Computed values

Calculations on Sr2AgGa3Al4 (space group P-4m2) with LDA (remark: doubtful) yield an average DOS within approximately ±0.4 eV of the Fermi level of 0.270 states/eV per atom.
With r2SCAN, we obtain for the (100) face of Zr3SiO (space group Cmcm) (7.0 Å film) a WF of 3.12 eV.
With WC, we obtain for SiC (space group Cm) (remark: doubtful: it includes the strain energy of another functional's geometry) a formation energy from the elements of 0.46 eV per atom. When SiC (phase not stated) is measured, the formation enthalpy is -15 kcal/mol (298 K).
Calculations on Y8As3Te4S (space group R-3m) with SCAN+rVV10 yield an average DOS within approximately ±0.4 eV of the Fermi level of 0.362 states/eV per atom.
Calculations on the (10-10) surface of Mg3PdGa2Al3 (space group P-62m) (11.9 Å film) with r2SCAN (remark: doubtful) yield a WF of 4.07 eV.
Calculations on a neutral Y-site vacancy (V_Y) in Y2ZrO5 (space group C2/c) (32-atom cell, from the pure elements) with r2SCAN+D3(BJ) yield a defect formation enthalpy ΔHf of 14.04 eV.
With PBEsol, we obtain for Nb-site In (In_Nb) in cubic Laves phase NbCr2 (1 in 8) an average DOS within approximately ±0.4 eV of the Fermi level of 0.938 states/eV per atom.
With r2SCAN-L, we obtain for LaNiRuAl2 (space group P4/nmm) a computed Eg of 0.00 eV.
Calculations on the (110) face of Mn2VS4 (space group C2/m) (9.2 Å film) with PBEsol+DMFT yield a largest long-lived d-shell local moment in the paramagnetic state of 4.262 μB and a maximum instantaneous local moment of a d shell of 4.338 μB.
With PBEsol, we obtain for the (10-11) face of YCr6Ge6 (space group P6/mmm) (7.7 Å film) (remark: doubtful) an E_surf of 1.94 J/m².
Calculations on Ir-site Cu (Cu_Ir) (next to 6 Ir and 6 Ta) in Ta4Ir5 (space group I4/mmm) (1 in 15) with HSE06 yield a substitution energy of 1.97 eV.
With PBEsol, we obtain for Mo3Ge2Si4 (space group I4/mmm) an average DOS within approximately ±0.4 eV of the Fermi level of 0.164 states/eV per atom, a Hill shear modulus of 176.2 GPa, a VRH-averaged elastic modulus E of 411.1 GPa, a stiffness matrix element C11 of 390.5 GPa, a stiffness matrix element C12 of 116.8 GPa and a stiffness matrix element C13 of 92.09 GPa.
Calculations on CaZrSiGeO7 (space group P1) with r2SCAN yield a Hill shear modulus of 60.70 GPa, a VRH-averaged elastic modulus E of 159.2 GPa, a Hill-averaged Poisson ratio of 0.312, a longitudinal sound speed in the polycrystalline material of 7.458 km s⁻¹, an aggregate shear-wave velocity VS of 3.900 km s⁻¹ and an elastic-constant Debye temperature TD of 552.2 K.
Calculations on the (010) face of Ti2WCo3Ge3 (space group Amm2) (10.5 Å film) with r2SCAN (remark: doubtful) yield an E_surf of 2.16 J/m².
With PBEsol, we obtain for the (010) face of NbNiGe (space group Pnma) (7.5 Å film) a WF of 4.58 eV.
Calculations on Y substituting for Ta in Ta (space group Im-3m) (1.85% Y) with r2SCAN yield an average DOS within approximately ±0.4 eV of the Fermi level of 1.267 states/eV per atom.
With HSE06, we obtain for a neutral Rh vacancy in LaRh2B2N (space group I4/mmm) (30-atom cell) an average DOS within approximately ±0.4 eV of the Fermi level of 0.188 states/eV per atom.
With HSE06, we obtain for the (001) face of Pd5Se2 (space group C2/c) (13.6 Å film) a computed Eg of 0.00 eV.
With PBEsol, we obtain for a neutral Fe vacancy (site 1 of 2) in LaFe (space group P63/mmc) (32-atom cell) an average DOS within approximately ±0.4 eV of the Fermi level of 1.269 states/eV per atom, a spin polarization around the Fermi energy of -8.84 %, a net μ_spin per cell of 16.48 μB and a maximum spin magnetic moment on a single atom of 1.445 μB.
Calculations on a (101) film of PtTe (about 14 Å thick) with LDA yield an average DOS within approximately ±0.2 eV of the Fermi level of 0.125 states/eV per atom.
With PBEsol, we obtain for AlIn2Si3C3N3 (space group P31m) a longitudinal sound speed in the polycrystalline material of 8.260 km s⁻¹, an aggregate shear-wave velocity VS of 4.796 km s⁻¹ and an elastic-constant Debye temperature TD of 696.1 K.
Calculations on Ag-site Pt (Pt_Ag) (site 1 of 2) in AuAg2Sn (space group I-4m2) (1 in 16) with HSE06 yield a substitution energy of -0.69 eV.
Calculations on MgSc5Ni6 (space group Immm) with r2SCAN yield a volume per atom of 15.3 Å^3/atom.
Calculations on TiMn2Al (space group Fm-3m) with r2SCAN+rVV10 (remark: doubtful) yield an average DOS within approximately ±0.4 eV of the Fermi level of 0.582 states/eV per atom, a spin polarization around the Fermi energy of -19.08 % and a maximum spin magnetic moment on a single atom of 2.361 μB.